Calculated properties

crystalline Ti3AlN4 on amorphous HfO2 with 7 O/nm² between them
functional: DFT-r2SCAN
remark: a learned potential made the glass; this method failed its lab check
effective work function (EWF): 5.347 eV

P-4m2 InGaAs2(001) [zincblende (100)] on P4/nmm SnO(001)
functional: r²SCAN+rVV10
work of interfacial separation: 0.23 J/m^2
shortest interatomic distance across the interface: 2.95 Å
interfacial dipole shift: 0.66 eV

Fm-3m Ir(111) on P42/nmc ZrO2(101)
functional: r²SCAN+rVV10
shortest interatomic distance across the interface: 2.07 Å
interfacial dipole shift: 0.56 eV

Nb6C5/6H-SiC(0001) interface
functional: DFT-r2SCAN
interface energy E_int: 1.63 J/m^2